First-principles data

With r2SCAN+rVV10, we obtain for a free-standing (101) slab of tetragonal (P42/nmc) ZrO₂ with 5 cation layers (indices w.r.t. 3.6×3.6×5.2 Å cell, O swapped for 2 F on both sides, 2× per side per 45 Å²) (remark: the same calculation in HSE06 missed its lab check; the k-mesh can miss a band edge) an ionisation energy (from the bulk band edge, mean of both faces) of 9.10 eV. Calculations on an unsupported 6-cation-layer HfO₂ (010) slab cleaved from the monoclinic P21/c phase (1 × (O → NH) per face per cell, cell area 26 Å²) with HSE06 on r2SCAN+rVV10 geometries (remark: this method missed its lab check; sensitive to the arrangement of H; the k-mesh can miss a band edge) yield an ionisation energy (from the bulk band edge, mean of both faces) of 7.83 eV.